Computed values

Compound; Symmetry; System; Theory; Result
KGeAsBr2; P-6m2, No. 187; P = 1.5 GPa; PBE; DOS near EF (about ±0.2 eV) 1.202 states/eV per atom
hcp Cu; P63/mmc, No. 194; (11-20) plane strained biaxially by +1%; LDA; "DOS near EF (about ±0.2 eV) 0.313 states/eV per atom; Fermi velocity averaged over the Fermi surface 10.01 10⁵ m/s; strain energy 1.884 meV/atom; ⟨σ∥⟩ (tension positive) 2.806 GPa"
TaMoS3Se; P3m1, No. 156; in the unit cell of MoReS3Se; r²SCAN+rVV10; DOS near EF (about ±0.2 eV) 0.388 states/eV per atom
AuBSe2; P3m1; -; WC; DOS near EF (about ±0.2 eV) 0.256 states/eV per atom